aqueous reaction H2O + [P(O)2(OH)(OP(O)(OH)2)]⁻ → H3PO4 + [P(O)2(OH)2]⁻, undissociated molecules at 1 mol/L in pure water, no explicit solvent by DLPNO-CCSD(T)/CBS//B3LYP-D4 plus ωB97M-V/SMD solvation (remark: checked against only a few measurements) → Gibbs free energy of reaction at 25 °C 1.3 kJ mol⁻¹
aqueous reaction with reactants HF and Si(GeH$_{3}$)(OSiH$_{3}$)$_{3}$ and products SiF(OSiH$_{3}$)$_{3}$ and GeH$_{4}$, undissociated molecules at 1 mol/L in pure water, no explicit solvent by LC-ωPBE-D3(BJ)/SMD//B3LYP-D4 (remark: checked against only a few measurements; the continuum hydrates HF too weakly) → Gibbs free energy of reaction at 25 °C -130.9 kJ mol⁻¹
the aqueous reaction HF + SiF3(OS(O)2(OH)) → SiF4 + H2SO4, undissociated molecules at 1 mol/L in pure water, no explicit solvent by DLPNO-CCSD(T)/CBS//B3LYP-D4 plus ωB97M-V/SMD solvation (remark: checked against only a few measurements; the continuum hydrates HF too weakly) → Gibbs free energy of reaction at 25 °C -62.6 kJ mol⁻¹
solution-phase reaction HF + Si(OSiH$_{3}$)$_{3}$(OP(O)(OH)$_{2}$) = SiF(OSiH$_{3}$)$_{2}$(OP(O)(OH)$_{2}$) + SiH$_{3}$(OH) (forward direction, solvent: water), undissociated molecules at 1 mol/L in pure water, no explicit solvent by DLPNO-CCSD(T)/CBS//B3LYP-D4 plus ωB97M-V/SMD solvation (remark: checked against only a few measurements; the continuum hydrates HF too weakly) → Gibbs free energy of reaction at 25 °C -23.1 kJ mol⁻¹
reaction H$_{2}$O + Zn(OH)(OGa(OH)$_{2}$(H$_{2}$O))(H$_{2}$O)$_{2}$ → Ga(OH)$_{3}$(H$_{2}$O) + Zn(OH)$_{2}$(H$_{2}$O)$_{2}$ in water, undissociated molecules at 1 mol/L in pure water, no explicit solvent by r2SCAN-D4/SMD//B3LYP-D4 (remark: checked against only a few measurements) → Gibbs free energy of reaction at 25 °C 71.0 kJ mol⁻¹
aqueous reaction Si(NH2)3(NHSi(NH2)3) + H3PO4 → Si(NH2)4 + Si(NH2)3(OP(O)(OH)2), undissociated molecules at 1 mol/L in pure water, no explicit solvent by PBE0-D3(BJ)/SMD//B3LYP-D4 (remark: checked against only a few measurements) → Gibbs free energy of reaction at 25 °C -80.1 kJ mol⁻¹
aqueous reaction H2O2 + H15FOSi10 (SMILES O[Si]1(F)[SiH]2[SiH2][SiH]3[SiH2][SiH]([SiH2]2)[SiH2][SiH]1[SiH2]3) → H2O + H15FO2Si10 (SMILES O[Si]1(F)O[SiH]2[SiH2][SiH]3[SiH2][SiH]([SiH2]2)[SiH2][SiH]1[SiH2]3), undissociated molecules at 1 mol/L in pure water, no explicit solvent by DLPNO-CCSD(T)/CBS//B3LYP-D4 plus ωB97M-V/SMD solvation (remark: checked against only a few measurements) → Gibbs free energy of reaction at 25 °C -524.1 kJ mol⁻¹
reaction CH$_{3}$COOH + Si(OH)(OSiH$_{3}$)$_{3}$ → Si(OSiH$_{3}$)$_{3}$(OC(O)(CH$_{3}$)) + H$_{2}$O in aqueous solution, undissociated molecules at 1 mol/L in pure water, no explicit solvent by LC-ωPBE-D3(BJ)/SMD//B3LYP-D4 (remark: checked against only a few measurements) → Gibbs free energy of reaction at 25 °C 22.1 kJ mol⁻¹
the aqueous reaction HF + GeH(OH)2(SiH3) → GeHF(OH)2 + SiH4, undissociated molecules at 1 mol/L in pure water, no explicit solvent by r2SCAN-D4/SMD//B3LYP-D4 (remark: checked against only a few measurements; the continuum hydrates HF too weakly) → Gibbs free energy of reaction at 25 °C -70.3 kJ mol⁻¹
aqueous reaction with reactants H$_{2}$O$_{2}$ and SiH(GeH$_{3}$)(SiH$_{3}$)$_{2}$ and products H$_{2}$O and SiH(SiH$_{3}$)$_{2}$(OGeH$_{3}$), undissociated molecules at 1 mol/L in pure water, no explicit solvent by ωB97M-V/SMD//B3LYP-D4 (remark: checked against only a few measurements) → Gibbs free energy of reaction at 25 °C -403.6 kJ mol⁻¹, ΔE$_{elec}$ of reaction -417.6 kJ mol⁻¹
aqueous reaction HF + H11N7Si4 (SMILES N[Si]12N[SiH]3N[SiH](N[SiH](N3)N1)N2) → H12FN7Si4 (SMILES N[SiH]1N[SiH]2N[SiH](N1)N[Si](N)(F)N2), undissociated molecules at 1 mol/L in pure water, no explicit solvent by DLPNO-CCSD(T)/CBS//B3LYP-D4 plus ωB97M-V/SMD solvation (remark: checked against only a few measurements; the continuum hydrates HF too weakly) → Gibbs free energy of reaction at 25 °C -133.7 kJ mol⁻¹
aqueous reaction with reactants H$_{2}$O and GaCl$_{2}$(NH$_{2}$)(H$_{2}$O) and products NH$_{3}$ and GaCl$_{2}$(OH)(H$_{2}$O), undissociated molecules at 1 mol/L in pure water, no explicit solvent by DLPNO-CCSD(T)/CBS//B3LYP-D4 plus ωB97M-V/SMD solvation (remark: checked against only a few measurements) → Gibbs free energy of reaction at 25 °C 50.4 kJ mol⁻¹
aqueous reaction with reactants HF and GeH(GeH$_{3}$)(SiH$_{3}$)$_{2}$ and products GeHF(GeH$_{3}$)(SiH$_{3}$) and SiH$_{4}$, undissociated molecules at 1 mol/L in pure water, no explicit solvent by LC-ωPBE-D3(BJ)/SMD//B3LYP-D4 (remark: checked against only a few measurements; the continuum hydrates HF too weakly) → Gibbs free energy of reaction at 25 °C -17.7 kJ mol⁻¹
the aqueous reaction Si(CH3)4 + H2O → CH4 + Si(OH)(CH3)3, undissociated molecules at 1 mol/L in pure water, no explicit solvent by DLPNO-CCSD(T)/CBS//B3LYP-D4 plus ωB97M-V/SMD solvation (remark: checked against only a few measurements) → Gibbs free energy of reaction at 25 °C -98.8 kJ mol⁻¹
the aqueous reaction SiF(OSiH3)3 + NH2OH → SiF(ONH2)(OSiH3)2 + SiH3(OH), undissociated molecules at 1 mol/L in pure water, no explicit solvent by ωB97M-V/C-PCM//B3LYP-D4 (remark: checked against only a few measurements) → Gibbs free energy of reaction at 25 °C 22.9 kJ mol⁻¹
aqueous reaction with reactants H$_{2}$O and GeH(OH)(GeH$_{3}$)$_{2}$ and products H$_{2}$ and Ge(OH)$_{2}$(GeH$_{3}$)$_{2}$, undissociated molecules at 1 mol/L in pure water, no explicit solvent by ωB97M-V/C-PCM//B3LYP-D4 (remark: checked against only a few measurements) → Gibbs free energy of reaction at 25 °C -20.7 kJ mol⁻¹